Computed values

Hg6S2SeTe3 (C2/m) by r2SCAN => density of states within about 0.4 eV of the Fermi level 0.460 states/eV per atom
C6H8Bi8S8 (C2/m), 3 GPa by HSE06+D3(BJ) (remark: doubtful: the cells may differ in a second way, such as a distortion that only some of them made, so their differences needn't come from the stated change) => density of states within about 0.4 eV of the Fermi level 0.201 states/eV per atom
calcium zinc oxide CaZn7O12 (Im-3), +3% (001) biaxial strain, out-of-plane dimension fixed by PBEsol => density of states within about 0.4 eV of the Fermi level 0.973 states/eV per atom, energy relative to the unstrained cell 16.66 meV/atom, mean in-plane stress, positive in tension 8.162 GPa
Y2ScHf3Ir6 intermetallic (Immm) by PBEsol => density of states within about 0.4 eV of the Fermi level 0.630 states/eV per atom
lanthanum selenide LaSe5 (Cmcm) by r2SCAN+D3(BJ) => density of states within about 0.4 eV of the Fermi level 0.421 states/eV per atom
YLu5Ru4Ni2 intermetallic (I4/mmm) by HSE06 => density of states within about 0.4 eV of the Fermi level 0.364 states/eV per atom
uranium cobalt sulfide U2CoS5 (C2/c), (001) biaxial strain, ε = +4.5% by LDA => density of states within about 0.4 eV of the Fermi level 1.622 states/eV per atom, spin polarisation near the Fermi level 58.57 %, largest spin moment on one atom 1.657 μB
MnRhCoAl (F-43m) by LDA => density of states within about 0.4 eV of the Fermi level 0.620 states/eV per atom, spin polarisation near the Fermi level 78.62 %, largest spin moment on one atom 2.839 μB
HfZrTi6Mn4 (I4/mmm), at 5 GPa by r2SCAN (remark: doubtful: the average over energy may be far from the value at the Fermi level itself, and can even change the other way) => density of states within about 0.4 eV of the Fermi level 1.083 states/eV per atom
hafnium titanium bismuth arsenide Hf3TiBi2As2 (P-3m1), ordered P-3m1 structure with 0% unlike-atom pairs by WC => density of states within about 0.4 eV of the Fermi level 0.372 states/eV per atom
indium antimonide (Cmcm), (100) biaxial strain, ε = +1% by PBEsol => density of states within about 0.4 eV of the Fermi level 0.385 states/eV per atom, energy relative to the unstrained cell 2.008 meV/atom, mean in-plane stress, positive in tension 1.103 GPa
Ti3Zr2SSe9 (P3m1) by rev-vdW-DF2 => density of states within about 0.4 eV of the Fermi level 0.357 states/eV per atom
zirconium cobalt germanide ZrCo2Ge3 (I4/mmm) by r2SCAN => density of states within about 0.4 eV of the Fermi level 0.563 states/eV per atom
zirconium titanium cobalt silicide Zr2TiCo2Si3 (Cmc2_1), (001) biaxial strain, ε = +1% by HISS => density of states within about 0.4 eV of the Fermi level 0.436 states/eV per atom, energy relative to the unstrained cell 3.685 meV/atom, mean in-plane stress, positive in tension 3.994 GPa
vanadium tin oxide V2SnO6 (P-31m), magnetic moments reversed on every other (0001) plane by PBEsol => density of states within about 0.4 eV of the Fermi level 0.481 states/eV per atom, largest spin moment on one atom 0.626 μB, energy relative to the ferromagnetic start 3.90 meV per V atom
rubidium cobalt fluoride (P4/mmm) by PBEsol (remark: doubtful: it relaxed to a cell whose proportions differ from the given one's by over 8%) => density of states within about 0.4 eV of the Fermi level 0.697 states/eV per atom, largest spin moment on one atom 2.532 μB; vs experiment: RbCoF3 (phase not stated): ordered moment 3 μB (for Co, 4.2 K)
VNbO4 (Cmm2), spins 120° spiral by LDA+U => density of states within about 0.4 eV of the Fermi level 0.226 states/eV per atom, largest spin moment on one atom 1.754 μB, energy relative to the parallel start -125.6 meV per V atom
magnesium nickel selenide Mg2NiSe4 (Imma) by BEEF-vdW => density of states within about 0.4 eV of the Fermi level 0.548 states/eV per atom
CrFePt2 (Pmm2) by PBEsol (remark: not the ground state; doubtful) => density of states within about 0.4 eV of the Fermi level 1.026 states/eV per atom, spin polarisation near the Fermi level 1.59 %, largest spin moment on one atom 2.604 μB
Sc8AsP3Te4 (R-3m) by LDA => density of states within about 0.4 eV of the Fermi level 0.450 states/eV per atom
Au8Zn3 intermetallic (C2/m) by HSE06 => density of states within about 0.4 eV of the Fermi level 0.222 states/eV per atom
BaSrZn6In intermetallic (P-3m1), ordered P-3m1 structure with 0% unlike-atom pairs by r2SCAN => density of states within about 0.4 eV of the Fermi level 0.446 states/eV per atom, energy relative to the P3m1 order -5.198 meV/atom
Mg7P3 (P63mc) by HSE06 => density of states within about 0.4 eV of the Fermi level 0.278 states/eV per atom
SbTeSe4 (C2/c), (001) biaxial strain, ε = +0.75% by r2SCAN+D3(BJ) => density of states within about 0.4 eV of the Fermi level 0.360 states/eV per atom, energy relative to the unstrained cell 0.861 meV/atom, mean in-plane stress, positive in tension 0.670 GPa
nickel gallium sulfide Ni2GaS3 (Cm) by TM => density of states within about 0.4 eV of the Fermi level 0.511 states/eV per atom
MnPd8 intermetallic (I4/mmm), magnetic moments reversed on every other (101) plane by r2SCAN => density of states within about 0.4 eV of the Fermi level 1.167 states/eV per atom, largest spin moment on one atom 4.287 μB
Ti7Ni6 intermetallic (R-3m), (0001) biaxial strain, ε = +1.5% by r2SCAN => density of states within about 0.4 eV of the Fermi level 1.190 states/eV per atom, energy relative to the unstrained cell 5.290 meV/atom, mean in-plane stress, positive in tension 3.958 GPa
scandium aluminum nitride Sc9Al3N2 (P-3m1), +3% (0001) biaxial strain, out-of-plane dimension fixed by mBEEF => density of states within about 0.4 eV of the Fermi level 0.817 states/eV per atom
Pt2PdMn3 intermetallic (P3m1), magnetic moments reversed on every other (11-20) plane by PBEsol => density of states within about 0.4 eV of the Fermi level 0.932 states/eV per atom, largest spin moment on one atom 3.498 μB, energy relative to the ferromagnetic start -277.1 meV per Mn atom
Cr4CP3 (C2), 4 GPa by PBEsol => density of states within about 0.4 eV of the Fermi level 0.657 states/eV per atom
Ca2CoNi3 intermetallic (C2/m) by PBEsol => density of states within about 0.4 eV of the Fermi level 1.047 states/eV per atom, largest spin moment on one atom 0.956 μB
barium scandium rhodium oxide BaScRhO6 (P-31c), (0001) biaxial strain, ε = -2% by PBEsol => density of states within about 0.4 eV of the Fermi level 0.719 states/eV per atom, spin polarisation near the Fermi level 8.63 %, largest spin moment on one atom 0.328 μB